DFT (r2SCAN) run on RbAlTiO4 (space group C2) finished: net moment = 0.00 μB/atom
r2SCAN+rVV10 run on Mg2Zn2Ta2O9 (space group P-3c1) finished: density = 7.04 g/cm³, energy above competing phases = 13 meV/atom, cohesive energy = 6.04 eV/atom
hybrid DFT (HSE06) run on Li3BrF6 (space group Cm) finished: energy of formation = -2.12 eV/atom
rev-vdW-DF2 run on Pd2OCl2 (space group I41/amd) finished: net moment = 0.00 μB/atom